{"compound": "elementary step CH3CH2I* → C2H5* + I* on PF3-covered Ir(111) with 2.9 preadsorbed PF3 per nm²", "system": "surface cell area 1.03 nm²", "method": "harmonic transition-state theory on r²SCAN+rVV10//rev-vdW-DF2", "remark": "the same calculation in rev-vdW-DF2 missed its lab check on clean surfaces' barriers", "lg(k_fwd/s⁻¹) at 200 °C": 6.6, "lg(k_fwd/s⁻¹) at 300 °C": 7.6, "lg(k_fwd/s⁻¹) at 400 °C": 8.4, "log10(k_rev/s⁻¹) at 300 °C, per site at unit coverages": -4.3}
{"compound": "reaction Co(acac)2* → Co(acac)* + acac* on Si-terminated CoSi2(111) precovered with 2.7 acac per nm²", "system": "1.49 nm² cell, acac: acetylacetonate", "method": "harmonic transition-state theory on rev-vdW-DF2", "remark": "this method missed its lab check on clean surfaces' barriers; an adsorbed state may be short-lived; the barrier may be far too high, as the path may not begin at the reactant's lowest pose; the layer rearranges into a higher form than its reference, and a lower one may exist; the search may have missed a lower arrangement of the layer; may be too fast, as any rise to the separated fragments isn't counted", "lg(k_fwd/s⁻¹) at 200 °C": -6.5, "lg(k_fwd/s⁻¹) at 300 °C": -3.6, "lg(k_fwd/s⁻¹) at 400 °C": -1.5}
{"compound": "the reaction NH3* → NH2* + H* on Ru(0001) precovered with 3.9 C2H5 per nm²", "system": "1.02 nm² cell", "method": "harmonic transition-state theory on rev-vdW-DF2", "remark": "this method missed its lab check on clean surfaces' barriers", "lg(k_fwd/s⁻¹) at 200 °C": 1.6, "lg(k_fwd/s⁻¹) at 300 °C": 3.6, "lg(k_fwd/s⁻¹) at 400 °C": 5.0, "log10(k_rev/s⁻¹) at 300 °C, per site at unit coverages": 0.8, "log10 of the unblocked reaction probability per gas-surface encounter at 300 °C (no blocking by the layer)": -6.3}
{"compound": "the reaction MoOCl4* + Si* → MoOCl3* + SiCl* on Si-terminated tetragonal MoSi2(112) precovered with 16.9 Si per nm²", "system": "1.24 nm² cell", "method": "harmonic transition-state theory on RPBE//rev-vdW-DF2", "remark": "the surface itself rearranges; the layer rearranges into a lower form than its reference; the layer has a lower arrangement that the search missed; the barrier may be too high, as the path starts above the reactants' lowest state; the barrier may be too low, as DFT didn't follow the whole path; DFT didn't follow the whole path; may be too fast, as any rise to the separated fragments isn't counted", "common logarithm of the rate constant of the forward reaction in s⁻¹ per site, at 200 °C and unit coverages": 3.5, "common logarithm of the rate constant of the forward reaction in s⁻¹ per site, at 300 °C and unit coverages": 5.3, "common logarithm of the rate constant of the forward reaction in s⁻¹ per site, at 400 °C and unit coverages": 6.6}
{"compound": "elementary step MoO2Br2* → MoOBr2* + O* on C2H5-covered Mo(110) with 3.6 preadsorbed C2H5 per nm²", "system": "surface cell area 1.12 nm²", "method": "harmonic transition-state theory on rev-vdW-DF2", "remark": "this method missed its lab check on clean surfaces' barriers; the layer rearranges into a higher form than its reference, and a lower one may exist; may be too fast, as any rise to the separated fragments isn't counted", "lg(k_fwd/s⁻¹) at 200 °C": 11.3, "lg(k_fwd/s⁻¹) at 300 °C": 11.5, "lg(k_fwd/s⁻¹) at 400 °C": 11.7, "log10 of the unblocked reaction probability per gas-surface encounter at 300 °C (no blocking by the layer)": 0.0}
{"compound": "WOCl4* dissociation to WOCl3* + Cl* over Cl-precovered (6.4 nm⁻²), Si-terminated tetragonal WSi2(112)", "system": "surface cell area 1.24 nm²", "method": "harmonic transition-state theory on optB88-vdW//rev-vdW-DF2", "remark": "the same calculation in rev-vdW-DF2 missed its lab check on clean surfaces' barriers; the surface itself rearranges; the layer has a lower arrangement that the search missed; may include a further rebuilding of the surface; only an estimate, as no saddle converged; may be too fast, as any rise to the separated fragments isn't counted", "lg(k_fwd/s⁻¹) at 200 °C": 5.4, "lg(k_fwd/s⁻¹) at 300 °C": 6.7, "lg(k_fwd/s⁻¹) at 400 °C": 7.7}
{"compound": "reaction Cu(P(CH3)3)(acac)* → Cu(CH3C(O)CHC(CH2)O)(P(CH3)3)* + H* on Al-terminated θ-CuAl2(001) precovered with 5.5 C2H5 per nm²", "system": "1.83 nm² cell, acac: acetylacetonate", "method": "harmonic transition-state theory on rev-vdW-DF2", "remark": "this method missed its lab check on clean surfaces' barriers; the surface itself rearranges; an adsorbed state may be short-lived; it may split as it lands; the layer rearranges into a higher form than its reference, and a lower one may exist; may be too fast, as any rise to the separated fragments isn't counted", "lg(k_fwd/s⁻¹) at 200 °C": -6.2, "lg(k_fwd/s⁻¹) at 300 °C": -3.6, "lg(k_fwd/s⁻¹) at 400 °C": -1.7}
{"compound": "reaction Rh(C2H4)2(acac)* → Rh(CH3C(O)CHC(CH2)O)(C2H4)2* + H* on Rh(211) precovered with 5.6 CH3 per nm²", "system": "1.78 nm² cell, acac: acetylacetonate", "method": "harmonic transition-state theory on r²SCAN+rVV10//rev-vdW-DF2", "remark": "the same calculation in rev-vdW-DF2 missed its lab check on clean surfaces' barriers; the slab's lower magnetic state isn't used; may be too fast, as any rise to the separated fragments isn't counted", "lg(k_fwd/s⁻¹) at 200 °C": 7.7, "lg(k_fwd/s⁻¹) at 300 °C": 8.5, "lg(k_fwd/s⁻¹) at 400 °C": 9.1, "log10 of the unblocked reaction probability per gas-surface encounter at 300 °C (no blocking by the layer)": 0.0}